Calculated properties

crystal, space group, method, split-off energy of the valence edge in r2SCAN [eV], spin splitting at the valence edge in r2SCAN [meV], Rashba coefficient of the valence edge in r2SCAN [eV Å], spin splitting at the conduction edge in r2SCAN [meV], Rashba coefficient of the conduction edge in r2SCAN [eV Å]
rock salt calcium telluride, Fm-3m, r²SCAN with spin-orbit coupling, 0.872, 0.000, 0.00, 0.000, 0.00